DFT results

Formula	Space group	System	Functional	Remark	Result
Zr8OsRu	P-1	uniaxially strained by +1.6% along [001]	HSE06	-	calculated band-gap energy 0.00 eV
Y6As2Sb3Bi	C2/m	-	r2SCAN	-	volume per atom 28.4 Å^3/atom
PtZr	Pm-3m	-	r2SCAN	-	density of electronic states g(E) within roughly 0.2 eV on either side of the Fermi level 0.956 states/eV per atom; ⟨vF⟩ 5.658 10⁵ m/s
Mn2SiGe	P21	-	HISS	doubtful	volume per atom 16.7 Å^3/atom
Ba2RhPdSn4	Amm2	at 1.5 GPa	r2SCAN	-	density of electronic states g(E) within roughly 0.2 eV on either side of the Fermi level 0.430 states/eV per atom
MoP2	Cmc21	at 6 GPa	HSE06	-	volume per atom 14.0 Å^3/atom
Pd8TeS	P-4	+3% shear strain between [110] and [001]	optB88-vdW	-	density of electronic states g(E) within roughly 0.2 eV on either side of the Fermi level 0.487 states/eV per atom
Ta2HfS2Se4	P3m1	at 1 GPa	rev-vdW-DF2	-	density of electronic states g(E) within roughly 0.2 eV on either side of the Fermi level 0.612 states/eV per atom
PuGa	I4/mmm	-	TM	-	density of electronic states g(E) within roughly 0.4 eV on either side of the Fermi level 2.018 states/eV per atom; DOS spin polarization near EF 74.37 %; maximum local spin moment 5.280 Bohr magnetons
TaNiSi	Pnma	-	PBEsol	-	formation energy per atom -0.75 eV/atom
Pb3Mg2Se5	R-3m	(11-20) plane strained biaxially by -1%	MACE-MPA-0 (machine-learned potential)	-	ΔE vs. the undeformed cell 1.397 meV per atom; mean biaxial stress (tension positive) -0.864 GPa
Mn2IrCo2CuAl2	P-4m2	ordered P-4m2 structure with 67% unlike-atom pairs	SevenNet-0 (machine-learned potential)	-	volume per atom 12.6 Å^3/atom